First-principles data

In-Ga-Zn oxide (amorphous, 1:3:6 metal atomic ratio), Zn atom (bonded to 5 O at 1.97 to 2.14 Å), no defects, quench #5 by r2SCAN with semicore states (remark: such values missed their lab check; a learned potential made the glass) -> C_Q (e²qQ/h) of ⁶⁷Zn 6.6 MHz
amorphous In-Ga-Zn oxide (In:Ga:Zn = 2:1:3), Zn atom (bonded to 3 O; 3.95 Å from the defect) at an O vacancy with one H 2.2 Å away (charge -1; as H on metal; the missing O was bonded to 1 Ga and 2 Zn; the metals nearest to the vacant site are In at 1.6 Å, In at 1.8 Å, Ga at 2.5 Å, Zn at 2.6 Å and Zn at 3.2 Å) by LAK on r2SCAN geometries (remark: such values missed their lab check; a learned potential made the glass; the structure isn't a minimum in HSE06; metals trap two of the electrons, and in HSE06 such forms are almost never as stable as charge +1; includes a lasting rearrangement of the glass) -> C_Q (e²qQ/h) of ⁶⁷Zn 51.7 MHz
amorphous In-Zn-O with In:Zn = 1:2, Zn atom (bonded to 4 O; 2.80 Å from the defect) at an O vacancy (charge +2; the missing O was bonded to 2 In and 2 Zn; nearest metals Zn at 2.1 Å, Zn at 2.3 Å, In at 2.4 Å, In at 2.4 Å and Zn at 2.8 Å) by HSE06 on r2SCAN geometries (remark: such values missed their lab check; a learned potential made the glass; includes a lasting rearrangement of the glass) -> C_Q (e²qQ/h) of ⁶⁷Zn 34.3 MHz
amorphous Ga-Zn oxide (Ga:Zn = 1:5), Zn atom (bonded to 4 O; 3.23 Å from the defect) at interstitial H (charge -1; as H on metal; nearest metals Zn at 1.6 Å, Ga at 2.6 Å, Zn at 2.7 Å, Zn at 3.0 Å and Ga at 3.0 Å) by HSE06 on r2SCAN geometries (remark: such values missed their lab check; a learned potential made the glass; usually not the lowest form at this charge; includes a lasting rearrangement of the glass) -> C_Q (e²qQ/h) of ⁶⁷Zn 23.3 MHz
amorphous In-Zn-O with In:Zn = 2:1, Zn atom (bonded to 4 O at 1.95 to 2.07 Å), no defects, quench #4 by r2SCAN with semicore states (remark: such values missed their lab check; a learned potential made the glass) -> C_Q (e²qQ/h) of ⁶⁷Zn 21.9 MHz
amorphous In-Zn-O with In:Zn = 1:5, Zn atom (bonded to 4 O; 3.73 Å from the defect) at an O vacancy (charge 0; the missing O was bonded to 1 In and 3 Zn; nearest metals In at 2.1 Å, Zn at 2.2 Å, Zn at 2.5 Å, Zn at 2.7 Å and Zn at 3.1 Å) by HSE06 on r2SCAN geometries (remark: such values missed their lab check; a learned potential made the glass; it may ionize in a larger cell) -> C_Q (e²qQ/h) of ⁶⁷Zn 26.9 MHz
amorphous Ga-Zn-O with Ga:Zn = 1:1, Zn atom (bonded to 4 O at 1.97 to 2.12 Å), no defects, quench #8 by r2SCAN with semicore states (remark: such values missed their lab check; a learned potential made the glass; the sign means little, as η is near 1) -> C_Q (e²qQ/h) of ⁶⁷Zn 19.7 MHz
In-Ga-Zn oxide (amorphous, 1:2:1 metal atomic ratio), Zn atom (bonded to 5 O; 3.26 Å from the defect) at an O vacancy (charge +2; the missing O was bonded to 1 In, 1 Ga and 1 Zn; nearest metals Zn at 2.5 Å, In at 2.8 Å, Ga at 2.9 Å, Ga at 3.2 Å and Zn at 3.3 Å) by LAK on r2SCAN geometries (remark: such values missed their lab check; a learned potential made the glass) -> C_Q (e²qQ/h) of ⁶⁷Zn 22.3 MHz
In-Ga-Zn oxide (amorphous, 1:1:4 metal atomic ratio), Zn atom (bonded to 4 O; 3.63 Å from the defect) at an O vacancy with one H 2.9 Å away (charge -1; as H on metal; the missing O was bonded to 4 Zn; the metals nearest to the vacant site are Zn at 1.1 Å, Zn at 1.6 Å, Zn at 2.2 Å, Zn at 3.2 Å and Zn at 3.3 Å) by HSE06 on r2SCAN geometries (remark: such values missed their lab check; a learned potential made the glass; metals trap two of the electrons, and in HSE06 such forms are almost never as stable as charge +1; includes a lasting rearrangement of the glass) -> C_Q (e²qQ/h) of ⁶⁷Zn -21.7 MHz
glassy InGaZnO4, Zn atom (bonded to 4 O; 3.75 Å from the defect) at an O vacancy holding one H (charge -1; as H on metal; the missing O was bonded to 2 Ga and 1 Zn; nearest metals Ga at 1.5 Å, Ga at 1.5 Å, Zn at 2.0 Å, Zn at 3.8 Å and In at 3.8 Å) by r2SCAN meta-GGA (remark: such values missed their lab check; a learned potential made the glass; metals trap two of the electrons, and in HSE06 such forms are almost never as stable as charge +1) -> C_Q (e²qQ/h) of ⁶⁷Zn 26.1 MHz, electric field gradient asymmetry parameter 0.81
amorphous In-Zn oxide (In:Zn = 1:1), Zn atom (bonded to 4 O; to 5 O without the defect; 3.23 Å from the defect) at an O vacancy with one H 4.2 Å away (charge +1; as H on metal; the missing O was bonded to 3 In and 1 Zn; the metals nearest to the vacant site are In at 2.0 Å, In at 2.3 Å, In at 2.5 Å, Zn at 2.6 Å and Zn at 2.6 Å) by LAK on r2SCAN geometries (remark: such values missed their lab check; a learned potential made the glass) -> C_Q (e²qQ/h) of ⁶⁷Zn -21.4 MHz
amorphous In-Ga-Zn oxide (In:Ga:Zn = 1:4:1), Zn atom (bonded to 4 O at 1.97 to 2.11 Å), defect-free, quenched sample 8 by r2SCAN with semicore states (remark: such values missed their lab check; a learned potential made the glass) -> C_Q (e²qQ/h) of ⁶⁷Zn -23.0 MHz
amorphous In-Zn-O with In:Zn = 1:3, Zn atom (bonded to 4 O; 3.34 Å from the defect) at interstitial H (charge -1; as a hydroxyl; nearest metals Zn at 2.5 Å, In at 2.5 Å, Zn at 2.6 Å, In at 2.7 Å and Zn at 2.7 Å) by LAK on r2SCAN geometries (remark: such values missed their lab check; a learned potential made the glass; it may ionize in a larger cell; metals trap two of the electrons, and in HSE06 such forms are almost never as stable as charge +1) -> C_Q (e²qQ/h) of ⁶⁷Zn 37.1 MHz
In-Ga-Zn oxide (amorphous, 3:1:2 metal atomic ratio), Zn atom (bonded to 4 O; 2.45 Å from the defect) at interstitial H (charge +1; as a hydroxyl; nearest metals Zn at 2.4 Å, Zn at 2.5 Å, Zn at 2.7 Å, Zn at 2.8 Å and Ga at 3.1 Å) by LAK on r2SCAN geometries (remark: such values missed their lab check; a learned potential made the glass) -> C_Q (e²qQ/h) of ⁶⁷Zn 24.2 MHz
In-Ga-Zn oxide (amorphous, 2:1:2 metal atomic ratio), Zn atom (bonded to 4 O; to 5 O without the defect; 3.65 Å from the defect) at an O vacancy (charge +2; the missing O was bonded to 1 In, 1 Ga and 1 Zn; nearest metals Zn at 2.7 Å, Zn at 2.7 Å, Ga at 2.8 Å, In at 3.1 Å and Ga at 3.6 Å) by r2SCAN meta-GGA (remark: such values missed their lab check; a learned potential made the glass; includes a lasting rearrangement of the glass; the sign means little, as η is near 1) -> C_Q (e²qQ/h) of ⁶⁷Zn 17.2 MHz, electric field gradient asymmetry parameter 0.95
amorphous In-Ga-Zn oxide (In:Ga:Zn = 3:2:1), Zn atom (bonded to 4 O; 2.57 Å from the defect) at interstitial H (charge -1; as a hydroxyl; nearest metals Ga at 2.3 Å, Ga at 2.6 Å, Zn at 2.6 Å, Ga at 2.7 Å and In at 2.9 Å) by r2SCAN meta-GGA (remark: such values missed their lab check; a learned potential made the glass; it may ionize in a larger cell; metals trap two of the electrons, and in HSE06 such forms are almost never as stable as charge +1) -> C_Q (e²qQ/h) of ⁶⁷Zn 22.1 MHz, electric field gradient asymmetry parameter 0.31
amorphous Ga-Zn-O with Ga:Zn = 1:2, Zn atom (bonded to 4 O; 3.36 Å from the defect) at an O vacancy holding one H (charge +1; as H on metal; the missing O was bonded to 1 Ga and 2 Zn; nearest metals Ga at 1.7 Å, Zn at 2.0 Å, Zn at 2.1 Å, Ga at 3.0 Å and Zn at 3.4 Å) by r2SCAN meta-GGA (remark: such values missed their lab check; a learned potential made the glass) -> C_Q (e²qQ/h) of ⁶⁷Zn 14.0 MHz, electric field gradient asymmetry parameter 0.64
amorphous Ga-Zn-O with Ga:Zn = 2:1, Zn atom (bonded to 5 O at 1.92 to 2.33 Å), no defects, quench #7 by r2SCAN with semicore states (remark: such values missed their lab check; a learned potential made the glass) -> C_Q (e²qQ/h) of ⁶⁷Zn 27.7 MHz
In-Ga-Zn oxide (amorphous, 5:1:6 metal atomic ratio), Zn atom (neighbours O at 1.88, 1.90 and 2.13 Å; H at 1.63 Å; nearest metal Zn at 2.78 Å; 1.63 Å from the defect) at an O vacancy holding one H (charge -1; as H on metal; the missing O was bonded to 1 In and 2 Zn; nearest metals Zn at 1.9 Å, Zn at 2.0 Å, In at 2.4 Å, In at 2.7 Å and Zn at 2.8 Å) by LAK on r2SCAN geometries (remark: such values missed their lab check; a learned potential made the glass; metals trap two of the electrons, and in HSE06 such forms are almost never as stable as charge +1) -> C_Q (e²qQ/h) of ⁶⁷Zn 29.3 MHz, electric field gradient asymmetry parameter 0.68